First-principles data

Within r²SCAN+U+rVV10, FeGeF7 (P21/c) is found to have a formation energy of -2.58 eV per atom.
Within r²SCAN+rVV10, Cu3ScO3 (Pnna) is found to have a formation energy of -1.67 eV per atom.
Within r2SCAN meta-GGA, calcium zirconium borate (CaZr(BO3)2) (R-3) is found to have a formation energy of -3.17 eV per atom.
Sn2OS3 (P2/m) was studied in r²SCAN+rVV10, where its formation energy equals -0.82 eV per atom.
V2NiH6 (P21/m) was studied in r2SCAN meta-GGA, where its formation energy equals -0.16 eV per atom.
WOI2 (R-3) was studied in r²SCAN+rVV10, where its formation energy equals -0.82 eV per atom.
Within optB88-vdW, CoNb4SiTe4 (Ibam) is found to have a formation energy of -0.45 eV per atom.
AgGa (Pnma) (no spin) was studied in r2SCAN meta-GGA, where its formation energy equals 0.02 eV per atom.
La2PtO5 (P21) was studied in r2SCAN meta-GGA, where its formation energy equals -2.61 eV per atom.
iron mononitride (FeN) (Cmcm) was studied in r2SCAN meta-GGA, where its formation energy equals -0.04 eV per atom.
Mn2Co4SiAs (I41/amd) was studied in r2SCAN meta-GGA, where its formation energy equals -0.35 eV per atom.
Y3BiO6 (P21) was studied in r²SCAN+rVV10, where its formation energy equals -3.23 eV per atom.
Y2HfO5 (Pnma) was studied in r2SCAN meta-GGA, where its formation energy equals -3.80 eV per atom.
lanthanum monofluoride (LaF) (P42/mmc) was studied in r2SCAN meta-GGA, where its formation energy equals -2.92 eV per atom.
Within r2SCAN meta-GGA, LiSn (R-3m) is found to have a formation energy of -0.25 eV per atom. Measurements on LiSn (ζ) find a formation enthalpy of -70.2 kJ/mol, or -0.364 eV/atom.
Mn2CoPd (Fm-3m) was studied in r2SCAN meta-GGA, where its formation energy equals -0.24 eV per atom.
ScInSb2 (Pc) (spin polarisation off) was studied in r²SCAN+rVV10, where its formation energy equals -0.62 eV per atom.
EuCuO2 (R-3m) was studied in r2SCAN meta-GGA, where its formation energy equals -2.19 eV per atom.
Within r²SCAN+U+rVV10, Cs2CuFeCl6 (I4/mmm) is found to have a formation energy of -1.54 eV per atom.
IrSbTe (Pmn21) (spin polarisation off) was studied in r²SCAN+rVV10, where its formation energy equals -0.47 eV per atom.
Within r²SCANh, molybdenum(III) oxide (Mo2O3) (R-3c) is found to have a formation energy of -1.86 eV per atom.
CsTlMnCl6 (F-43m) was studied in HSE06 hybrid DFT, where its formation energy equals -1.29 eV per atom.
Within r2SCAN meta-GGA, D022-TiGa3 (spin polarisation off) is found to have a formation energy of -0.40 eV per atom.
Y2Ru2Al (Immm) was studied in r2SCAN meta-GGA, where its formation energy equals -0.51 eV per atom.